Calculated properties

With HSE06, we obtain for Cd_Si in α-quartz SiO2 [P3_221] (charge +2, spin 2, about C2 symmetry, nucleus: Si with 4 O at 1.58 to 1.68 Å, 1.68 Å from the atom with the most spin, mean of 4 alike) (remark: a lower, rearranged state exists; the ground state is unsure; the isotropic part lacks core polarization) an isotropic ²⁹Si hyperfine parameter A_iso of 8.37 MHz and a ²⁹Si dipolar hyperfine coupling T (A∥ = a_iso + 2T) of -0.24 MHz. Calculations on S diffusion in bulk Ir with rev-vdW-DF2 (remark: the same calculation in r2SCAN missed its lab check) yield a vacancy-mediated migration barrier of substitutional S on Ir sites, as an S–vacancy pair of 1.92 eV. With rev-vdW-DF2, we obtain for an ordered monolayer of the thiol C12H23F3S (R-SH → RS* + H*, R = 12,12,12-trifluorododecyl, H* on a surface anion) on rutile TiO2, clean (110) surface (remark: not checked against measurements; sensitive to the slab's thickness; a small difference, which magnifies errors; at one density or more, not every molecule is bonded to the surface; at one density or more, protons moved, so the layer isn't quite the equation's product) a grafting energy per additional molecule between grafting densities of 3.49 and 3.92 nm⁻² (negative = favourable) of -1.2 eV. With r2SCAN, we obtain for Si on As's site next to a vacancy of As in zinc-blende GaAs [F-43m] (net spin 1 μB at charge -1 and 0 μB at charge -2, in a metastable form at charge -1) (remark: one charge is never the lowest (negative U); the pair isn't bound at some charges; such values missed their lab check) an E_rel (q = -1, from the q = -2 geometry) of 0.48 eV and an E_rel (q = -2, from the q = -1 geometry) of 0.50 eV. Calculations on zinc blende ZnO doped with Sn on 4.17% of cation sites, charge-compensated by cation vacancies on 4.17% of cation sites (relaxed lattice parameters and positions (zero stress), one Zn44Sn2O48 SQS, no configurational averaging) with PBEsol (remark: not checked against measurements) yield a lattice parameter a of 4.563 angstrom. With HSE06 + transition-state theory with r2SCAN prefactors, we obtain for interstitial H in amorphous In-Ga-Zn oxide (In:Ga:Zn = 2:1:2) (mean over sites) (remark: a learned potential made the glass; not checked against measurements; leaves out hops that are too fast for the theory, which lowers the mean) a log₁₀ Γ (Γ in s⁻¹), minimum-barrier O-to-O proton hop, charge +1, T = 400 °C of 7.8. Calculations on the reaction TaCp(NH)(CO)2* → TaCp(CO)2* + NH* on N-terminated ε-TaN(10-11) with optB88-vdW//rev-vdW-DF2 (remark: this method puts whole depositions too far uphill; a pose with a barely broken bond is lower) yield a ΔE of reaction with adsorbates at infinite separation of -0.25 eV. Calculations on the W_Hf–V_O pair in monoclinic HfO2 [P2_1/c] (charge -2, spin 1, on the O site with 3 Hf at a mean 2.08 Å, about C1 symmetry, nucleus: O with 3 Hf at 2.08 to 2.22 Å and 1 W at 2.18 Å, 2.18 Å from the atom with the most spin) with r2SCAN on HSE06 geometries (remark: the ground state is unsure) yield a ¹⁷O quadrupole coupling constant of -1.91 MHz and an atomic spin population (Voronoi partitioning) of 0.073 electrons. With r2SCAN on r2SCAN+rVV10 geometries, we obtain for a surface Al atom (bonded to 2 F and O, and to F of the adsorbate; level with the adsorbate-free surface's top heavy atom) beside reacted CF2 (split into CF (on Al and O) and F (on Al)) on F/a-Al2O3 at 7.2 F atoms nm⁻² (surface concentration Γ = 0.90 nm⁻²) (remark: one small patch, and a learned potential made the glass; the surface is metastable, as it has a lower form; other products may be lower) a ground-state partial charge on Al from Bader analysis of 2.51 e and a q_Bader(Al) with the core hole (hole charge included) of 3.05 e. Calculations on H migration in bulk Al with r2SCAN (remark: this method missed its lab check) yield a Q = E_f + Em (E_f = 0 if no defect must form) of 0.21 eV. Calculations on Cr on Mo's site beside an adatom of H in free-standing monolayer 2H-MoTe2 with dielectric-dependent range-separated hybrid r2SCAN (remark: the same atoms are lower as another defect; such values missed their lab check) yield a (+/0) donor level above the valence band of 0.42 eV, a (+/0) donor level below the conduction band of 1.49 eV, a vacuum-aligned ε(+1/0) of -4.98 eV, a (0/-) acceptor level above the valence band of 1.28 eV, a (0/-) acceptor level below the conduction band of 0.63 eV and a vacuum-aligned ε(0/-1) of -4.12 eV. With HSE06, we obtain for the Ga_In–Ga_In pair in bixbyite In2O3 [Ia-3] (ground-state configuration in each charge state) (remark: the pair may not be bound; not checked against measurements) a relaxation volume in charge state 0 of -16.2 Å3, a min. slope of formation energy vs. (001) biaxial tensile strain across orientational variants of the defect, charge 0 of 166 meV/%, a maximum dE_f/dε over defect orientations for biaxial tensile strain in the (001) plane, charge state 0 of 191 meV/%, a strain derivative of the defect formation energy for uniaxial stress along [110] (tensile strain positive), charge state 0, minimum over defect orientations of 33 meV/% and a maximum ∂E_form/∂ε over orientations, uniaxial tension along [110] with lateral relaxation, charge state 0 of 80 meV/%. Calculations on one impact of a neutral 50 eV Ar atom on pristine MgO(100) (incident along the normal, aimed at a point 0.1 Å from the highest Mg atom, on a line that passes 0.10 Å from Mg at the top and 0.09 Å from O 2.1 Å below the top, slab at 0 K, at the moment of the greatest force on the projectile) with RPBE on r2SCAN geometries (remark: not checked against measurements; one trajectory, not a mean) yield a potential energy referenced to the undisturbed surface and a distant projectile of 22.26 eV. With DD-PBE0 on HSE06 geometries, we obtain for Nb on Zr's site next to Sc on Zr's site in monoclinic ZrO2 [P21/c] (charge +1, spin 1/2, about C1 symmetry, nucleus: Zr with 7 O at 2.04 to 2.27 Å, 2.18 Å from the atom with the most spin) (remark: a lower, rearranged state exists; the sign means little, as η is near 1) a quadrupolar coupling constant of ⁹¹Zr of 11.4 MHz. Calculations on a Zn atom (neighbours O at 1.89, 1.91 and 1.94 Å; nearest metal Zn at 2.71 Å; 1.85 Å from the defect) at an O vacancy (charge +2; the missing O was bonded to 4 Zn; nearest metals Zn at 1.9 Å, Zn at 1.9 Å, Zn at 2.1 Å, Zn at 2.3 Å and Zn at 3.4 Å) in In-Zn-O in the amorphous phase (In:Zn at. ratio 1:5) with r2SCAN (remark: such values missed their lab check; a learned potential made the glass; includes a lasting rearrangement of the glass) yield a nuclear quadrupole coupling constant C_Q of ⁶⁷Zn of 49.8 MHz and an electric field gradient asymmetry parameter of 0.34. With B2GP-PLYP-D3(BJ)//ωB97X-D3(BJ), we obtain for the gas-phase dissociative ionization e⁻ + Hf(OMe)3(OSiMe3) → Hf(OMe)3⁺ + OSiMe3 + 2 e⁻ (remark: not checked against measurements) a thermochemical threshold at 0 K of 12.01 eV.